Computed values

r²SCAN+rVV10 run on amorphous SiO2 of low density, one triplet O2 molecule, at one cell's lowest site, centred 3.15 Å from the nearest atom of the undisturbed glass, closest contact O to O 3.11 Å, at rest (remark: the glass is a bond-switching model; the search can miss sites where the gas takes an electron or reacts) finished: highest harmonic normal-mode frequency of the gas species with the glass network fixed = 1640 cm^-1, 2nd highest harmonic frequency from the guest-only partial Hessian = 80 cm^-1, 3rd highest harmonic normal-mode frequency of the gas species with the glass network fixed = 60 cm^-1, guest harm. vib. freq. (4th highest, glass fixed) = 60 cm^-1, guest harm. vib. freq. (5th highest, glass fixed) = 40 cm^-1, guest harm. vib. freq. (6th highest, glass fixed) = 40 cm^-1
r²SCAN+rVV10 run on porous carbon-doped oxide (SiCOH) with a methyl-to-silicon ratio of 2:3 (Si27C18O45H54 supercell), one CO2 molecule, most favorable site in one cell, center to nearest glass atom 2.5 Å before insertion, shortest contact after insertion 2.78 Å for C–H, no thermal motion (remark: the glass is a bond-switching model) finished: guest harm. vib. freq. (7th highest, glass fixed) = 70 cm^-1, guest harm. vib. freq. (8th highest, glass fixed) = 40 cm^-1, guest harm. vib. freq. (9th highest, glass fixed) = 40 cm^-1
r²SCAN+rVV10 run on a-SiC:H with 42 at.% H (modeled as Si40C44H60), one NH3 molecule, lowest-energy interstitial site of one cell, centre 2.28 Å from the nearest pristine host atom, shortest nonbonded contact H···H 1.97 Å, static configuration (remark: the glass is a bond-switching model) finished: guest harm. vib. freq. (7th highest, glass fixed) = 310 cm^-1, guest harm. vib. freq. (8th highest, glass fixed) = 250 cm^-1, guest harm. vib. freq. (9th highest, glass fixed) = 220 cm^-1, guest harm. vib. freq. (10th highest, glass fixed) = 180 cm^-1, guest harm. vib. freq. (11th highest, glass fixed) = 150 cm^-1, guest harm. vib. freq. (12th highest, glass fixed) = 130 cm^-1